1. monoclinic hafnium oxide [P21/c, monoclinic], N_O–Al_Hf center, charge +1, spin 1/2, on the O site with 3 Hf at a mean 2.08 Å, about C1 symmetry, nucleus: O with 1 Al at 1.87 Å and 2 Hf at 2.07 to 2.10 Å, 2.47 Å from the atom with the most spin: HSE06 (remark: this charge is never the stable one) principal ¹⁷O hyperfine value (smallest in size) -14.8 MHz, principal ¹⁷O hyperfine value (middle in size) -15.1 MHz, principal ¹⁷O hyperfine value (largest in size) -30.5 MHz, core-polarization part of the isotropic ¹⁷O hyperfine coupling 3.80 MHz
2. Si0.5Ge0.5(100)-(2×1), one Cl per dimer atom, with 6.5 Cl per nm² then replaced by F, reaction Cl(surface) + HF(g) → F(surface) + HCl(g), 1.23 nm² cell: RPA@PBEsol//r2SCAN+rVV10 (remark: r2SCAN+rVV10 missed its lab check on metals; a rebuilt layer, which a real surface needn't reach; one random arrangement of the alloy) mean reaction energy (from zero up to this coverage) -0.09 eV
3. zinc-blende indium arsenide [F-43m, cubic], Si_i, charge +2: r2SCAN distance from Si to As (the 3 nearest As) 2.58 Å, distance from Si to As (the 4th nearest As) 2.59 Å, distance from Si to In (the 6 nearest In) 3.24 Å
4. aqueous wet-etch step in which water, with help from H2SO4, breaks the Si-O bond of the low-k OSG model Si(CH3)3-OSiH3, 3 further explicit waters, etchant at 1 mol/L, its parts already together, associative path: ωB97M-V/C-PCM//B3LYP-D4 (remark: this method missed its lab check) Gibbs energy of the reactant complex relative to the separated reactants (25 °C) 20.5 kJ/mol, Gibbs energy of the first transition state relative to the separated reactants (Si-O forms and H transfer, 25 °C) 86.2 kJ/mol, Gibbs energy of the intermediate relative to the separated reactants (adduct, 25 °C) 82.0 kJ/mol, Gibbs energy of the second transition state relative to the separated reactants (Si-O breaks and H transfer, 25 °C) 82.5 kJ/mol, Gibbs energy of the product complex relative to the separated reactants (25 °C) 35.5 kJ/mol